Simulation summary

formula & space group & system & method & remark & result \\
\hline
Al$_4$AuSc$_5$ & P4/mmm, tetragonal & - & DFT (PBEsol) & - & electronic DOS in a window of about ±0.4 eV centered on the Fermi energy 0.683 states/eV per atom \\
MnRuNiAl & F-43m & - & r²SCAN+rVV10 & - & electronic DOS in a window of about ±0.4 eV centered on the Fermi energy 0.519 states/eV per atom; spin polarisation of the electronic states near the Fermi level 76.85 %; largest local spin magnetic moment μ$_{spin}$ 3.461 Bohr magnetons \\
Cu$_7$Ir & Fm-3m, cubic & neutral Ir vacancy, periodic cell with 32 atoms & DFT (PBEsol) & - & electronic DOS in a window of about ±0.4 eV centered on the Fermi energy 0.491 states/eV per atom \\
Ca2LaGa6 & P-31m & - & HSEsol & - & electronic DOS in a window of about ±0.4 eV centered on the Fermi energy 0.368 states/eV per atom \\
Ca2MgPd3As4 & P-4m2 & Pt substituting for Pd (4-fold site), 1 in 12 & r2SCAN meta-GGA & - & electronic DOS in a window of about ±0.4 eV centered on the Fermi energy 0.347 states/eV per atom \\
Cu$_4$CsS$_3$ & P4/mmm, tetragonal & Cl substituting for S (8-fold site), 16.7% Cl-doped & LDA+SOC & doubtful: the average over energy may be far from the value at the Fermi level itself, and can even change the other way & electronic DOS in a window of about ±0.4 eV centered on the Fermi energy 0.407 states/eV per atom \\
AuAgBa$_2$Sb$_2$ & P-6m2, hexagonal & - & OFR2 & - & electronic DOS in a window of about ±0.4 eV centered on the Fermi energy 0.106 states/eV per atom \\
Zn$_4$SrSi$_3$ & P4/mmm, tetragonal & Zr substituting for Sr, 1 out of 4 & DFT (PBEsol) & - & electronic DOS in a window of about ±0.4 eV centered on the Fermi energy 0.288 states/eV per atom \\